First-principles data

* carbon on the oxygen site near the interface of a-HfO2 on a-In2O3, distance from interface 1 into the amorphous In2O3: 6.4 Å: r²SCAN (remark: one site in one model; one charge is only metastable; includes a wider rearrangement of the stack; a lower state of another sort isn't counted; an unsure charge correction; the same calculation in HSE06 missed its lab check) transition level above valence band of amorphous In2O3 (+6/+5) 3.48 eV